Compound  Space group  Method  Result
Al₈Fe₄Yb  I4/mmm  r²SCAN  first-neighbor distance r(Fe–Fe) 2.50 Å; distance between the nearest iron and aluminum atoms 2.52 Å; distance between the nearest ytterbium and aluminum atoms 2.95 Å
Cr₂AlScS₆  R3  r²SCAN  number of electrons in occupied 3d states per Sc atom 1.6; number of electrons in occupied 3p states per Al atom 1.7; number of electrons in occupied 3d states per Cr atom 4.7; occupied Cr 3d band center relative to the valence band maximum -2.23 eV; number of electrons in occupied 3p states per S atom 4.7; occupied S 3p band center relative to the valence band maximum -2.79 eV
NpY₃Rb₄S₈  R3̄m  r2SCAN+rVV10  number of electrons in occupied 3p states per S atom 4.9; occupied S 3p band center relative to the valence band maximum -3.06 eV
Y2TiTaSi2  P-4m2  r²SCAN  elastic shear modulus 59.3 GPa; modulus of elasticity 149 GPa; transverse contraction ratio 0.26; calculated density 6.21 g/cm^3; hydrostatic bulk modulus 102 GPa; A^U 0.75
TiPt9Al2  P4/mmm  r²SCAN  distance between the nearest platinum and aluminum atoms 2.72 Å; first-neighbor distance r(Pt–Pt) 2.75 Å; distance between the nearest titanium and platinum atoms 2.75 Å
AlLiRb₂As₂  Ibam  r2SCAN+rVV10  energy separation between the two highest valence bands 0.26 eV
PdCu₂F₈  C2/m  r2SCAN+rVV10  distance between the nearest copper and fluorine atoms 1.85 Å; distance between the nearest palladium and fluorine atoms 1.93 Å
Ga₂AuLa  Cmcm  r²SCAN  ρ × λ (worst axis) 30.7 ×10⁻¹⁶ Ω m²
Zr₂NiN₂  I4/mmm  r²SCAN  volume-specific absorption cross-section σ_abs/V of a small sphere in H₂O (400–700 nm) 17 μm²/μm³; volume-specific absorption cross-section σ_abs/V of a small sphere in H₂O (700–1350 nm) 12 μm²/μm³
AgBa₄Ge₃  Pmm2  r²SCAN  magnetic moment per atom 0.10 Bohr magnetons per atom
GaHgSBr  P3m1  r2SCAN+rVV10  energy above the convex hull 64 meV per atom; cohesion energy 2.68 eV/atom; calculated density 5.97 g/cm^3; formation energy per atom including spin-orbit coupling -0.574 eV/atom
BaSrGa  C2/m  r²SCAN  average QTAIM charge of Ba 0.86 e; average QTAIM charge of Sr 1.02 e; average QTAIM charge of Ga -1.88 e
AuRhSr₃  P2₁/c  r²SCAN  N(EF) including spin-orbit coupling 0.42 per eV per atom
AlCrW₂  Immm  r²SCAN  11 component of the elastic stiffness tensor in Voigt notation 341 GPa; 12 component of the elastic stiffness tensor in Voigt notation 158 GPa; 13 component of the elastic stiffness tensor in Voigt notation 143 GPa; 22 component of the elastic stiffness tensor in Voigt notation 428 GPa; 23 component of the elastic stiffness tensor in Voigt notation 89.5 GPa; 33 component of the elastic stiffness tensor in Voigt notation 403 GPa
Al₉Nb₃Ti₄  P4/mmm  r²SCAN  Drude plasma frequency 3.13 eV; root-mean-square Fermi velocity 3.12 ×10⁵ m/s; ρλ 17.5 ×10⁻¹⁶ Ω m²; smallest principal plasma frequency 3.03 eV; largest principal plasma frequency 3.17 eV; figure of merit ρλ along the optimal transport axis 16.6 ×10⁻¹⁶ Ω m²
Rh₂HgS₄  Fd3̄m  r²SCAN  energy separation between the two highest valence bands 0.00 eV